Compound; System; Functional; Remark; Vertical ionization energy from occupied level 13 (counted from the HOMO, degenerate levels as one) [eV]; Vertical ionization energy from occupied level 14 (counted from the HOMO, degenerate levels as one) [eV]; Vertical ionization energy from occupied level 15 (counted from the HOMO, degenerate levels as one) [eV]; Vertical ionization energy from occupied level 16 (counted from the HOMO, degenerate levels as one) [eV]; Vertical ionization energy from occupied level 17 (counted from the HOMO, degenerate levels as one) [eV]; Vertical ionization energy from occupied level 18 (counted from the HOMO, degenerate levels as one) [eV]
gaseous Si(SiCl3)Cl2; name: dichloro(trichlorosilyl)silicon; G0W0@ωB97X-D3(BJ)//ωB97X-D3(BJ); not checked against measurements; 17.0; 18.4; 18.5; 25.6; 26.2; 26.7
gaseous Ga(OAc)2; name: bis(acetato)gallium; G0W0@ωB97X-D3(BJ)//ωB97X-D3(BJ); not checked against measurements; 16.4; 16.7; 18.5; 19.0; 24.4; 24.5
gaseous Ru(allyl)2(CO)2; name: bis(allyl)dicarbonylruthenium; G0W0@ωB97X-D3(BJ)//ωB97X-D3(BJ); not checked against measurements; 16.6; 18.4; 18.5; 18.8; 18.8; 21.7
gaseous Co(OAc)2; name: bis(acetato)cobalt; G0W0@ωB97X-D3(BJ)//ωB97X-D3(BJ); not checked against measurements; 14.3; 14.5; 14.6; 14.7; 14.7; 16.2